DFT results

amorphous multicomponent oxide with In, Ga and Zn cations in a mole ratio of 10:1:1, 13 non-hydroxyl O atoms (those within 4 Å of the defect) at interstitial H (charge +1; as a hydroxyl; nearest metals Zn at 2.5 Å, In at 2.8 Å, In at 2.9 Å, In at 3.0 Å and In at 3.0 Å) by DFT (r2SCAN) (remark: not checked against measurements; a learned potential made the glass; the structure isn't a minimum in HSE06; includes a lasting rearrangement of the glass; without the cell's charged background, about 0.2 eV higher per unit of positive charge) → site-averaged initial-state O 1s CLBE shift relative to the same sites without the defect -0.01 eV
amorphous In-Ga oxide (In:Ga = 1:2), 13 O atoms (those within 4 Å of the defect) at interstitial H (charge -1; as H on metal; nearest metals Ga at 1.5 Å, Ga at 2.5 Å, Ga at 3.0 Å, Ga at 3.1 Å and Ga at 3.3 Å) by DFT (r2SCAN) (remark: not checked against measurements; a learned potential made the glass; usually not the lowest form at this charge; without the cell's charged background, about 0.2 eV higher per unit of positive charge) → site-averaged initial-state O 1s CLBE shift relative to the same sites without the defect -0.11 eV
amorphous multicomponent oxide with In, Ga and Zn cations in a mole ratio of 2:3:1, 13 non-hydroxyl O atoms (those within 4 Å of the defect) at interstitial H (charge +1; as a hydroxyl; nearest metals Ga at 2.6 Å, Ga at 2.6 Å, In at 2.7 Å, Zn at 2.8 Å and Ga at 2.8 Å) by DFT (r2SCAN) (remark: not checked against measurements; a learned potential made the glass; includes a lasting rearrangement of the glass; without the cell's charged background, about 0.2 eV higher per unit of positive charge) → site-averaged initial-state O 1s CLBE shift relative to the same sites without the defect 0.06 eV
amorphous multicomponent oxide with In, Ga and Zn cations in a mole ratio of 5:1:6, 90 O atoms, pristine structure from quench run 6 by DFT (r2SCAN) (remark: not checked against measurements; a learned potential made the glass) → average initial-state O 1s binding energy shift of the 7 atoms coordinated by 4 In, relative to the average over all O atoms 0.08 eV, mean deviation of the initial-state 1s binding energy from the all-oxygen average for the 4 oxygen atoms bonded to 1 In, 1 Ga and 1 Zn -0.15 eV, mean deviation of the initial-state 1s binding energy from the all-oxygen average for the 5 oxygen atoms bonded to 1 In, 1 Ga and 2 Zn 0.27 eV, initial-state contribution to the oxygen 1s binding-energy shift, averaged over the 4 sites bonded to 1 indium and 2 zinc atoms and referenced to the average of all oxygen sites -0.39 eV, initial-state contribution to the oxygen 1s binding-energy shift, averaged over the 11 sites bonded to 1 indium and 3 zinc atoms and referenced to the average of all oxygen sites -0.01 eV, average initial-state O 1s binding energy shift of the 6 atoms coordinated by 4 Zn, relative to the average over all O atoms 0.05 eV
amorphous Ga-Zn oxide (Ga:Zn = 1:5), 9 non-hydroxyl O atoms (those within 4 Å of the defect) at interstitial H (charge -1; as a hydroxyl; nearest metals Zn at 2.4 Å, Zn at 2.5 Å, Zn at 2.5 Å, Zn at 2.6 Å and Ga at 2.8 Å) by DFT (r2SCAN) (remark: not checked against measurements; a learned potential made the glass; metals trap two of the electrons, and in HSE06 such forms are almost never as stable as charge +1; includes a lasting rearrangement of the glass; without the cell's charged background, about 0.2 eV higher per unit of positive charge) → site-averaged initial-state O 1s CLBE shift relative to the same sites without the defect 0.09 eV
amorphous oxide of Ga and Zn in the atomic ratio 1:1, 14 O atoms (those within 4 Å of the defect) at an O vacancy holding one H (charge +1; as H on metal; the missing O was bonded to 2 Ga and 1 Zn; nearest metals Zn at 1.9 Å, Ga at 2.0 Å, Ga at 3.1 Å, Zn at 3.3 Å and Zn at 3.5 Å) by DFT (r2SCAN) (remark: not checked against measurements; a learned potential made the glass; without the cell's charged background, about 0.2 eV higher per unit of positive charge) → site-averaged initial-state O 1s CLBE shift relative to the same sites without the defect 0.12 eV
amorphous oxide of In and Zn in the atomic ratio 2:1, 12 O atoms (those within 4 Å of the defect) at an O vacancy holding one H (charge +1; as H on metal; the missing O was bonded to 3 In and 1 Zn; nearest metals In at 2.1 Å, In at 2.2 Å, In at 2.5 Å, Zn at 2.7 Å and In at 3.6 Å) by DFT (r2SCAN) (remark: not checked against measurements; a learned potential made the glass; includes a lasting rearrangement of the glass; without the cell's charged background, about 0.2 eV higher per unit of positive charge) → site-averaged initial-state O 1s CLBE shift relative to the same sites without the defect 0.05 eV
amorphous Al2O3 on amorphous InGa3Zn2O8, model's 2 O atoms bonded to three Al and one Zn in the amorphous Al2O3 in a stack by PBEsol on HSE06 geometries (remark: atoms' shifts narrowly missed their lab check; one small model of the interface) → mean initial-state ΔBE(O 1s) relative to the a-Al2O3 interior average 0.66 eV, minimum O 1s binding-energy shift in the initial-state approximation, referenced to the mean line inside the amorphous Al2O3 layer 0.62 eV, maximum O 1s binding-energy shift in the initial-state approximation, referenced to the mean in the amorphous Al2O3 interior 0.70 eV